Computed values

KNbS3 [R3m, #160] by GGA-PBEsol (remark: without LO-TO splitting) -> highest zone-center phonon frequency 383 cm-1